First-principles data

| Crystal | Space group | Functional | Remark | Formation energy [eV/atom] | measured |
|---|---|---|---|---|---|
| MgTl2S4 | #166 | r2SCAN meta-GGA | doubtful: it includes the strain energy of another functional's geometry | -0.62 | - |
| Li4AgI5 | #160 | r2SCAN+D3(BJ) | doubtful: it includes the strain energy of another functional's geometry | -1.34 | - |
| SrAg2SiS3Se | #1 | optPBE-vdW | - | -0.93 | - |
| Ti4WCu3 | #123 | DFT (PBEsol) | - | -0.06 | - |
| LiBaF3 | #221 | r2SCAN meta-GGA | - | -3.84 | - |
| Pb4Cd2Se5Te | P-3m1 | MACE-MPA-0 (machine-learned potential) | - | -0.51 | - |
| MgMnO2 | #123 | HSE06 hybrid DFT | not the ground state | -2.29 | - |
| Hf3MoCN3 | Amm2 | DFT-LDA | doubtful: it includes the strain energy of another functional's geometry | -1.56 | - |
| Ta2RhSi2 | #127 | PET-OMat-S (machine-learned potential) | doubtful: it relaxed to a cell whose proportions differ from the given one's by over 8% | -0.61 | - |
| Pb4F4I3Br | #107 | DFT-LDA | doubtful: it includes the strain energy of another functional's geometry | -1.77 | - |
| La2Se3 | #70 | PET-OMAD-S (machine-learned potential) | - | -1.81 | La2Se3 (I-43d): formation enthalpy = -933.5 kJ/mol |
| Ba2CaO3 | #71 | SevenNet-0 (machine-learned potential) | - | -2.62 | - |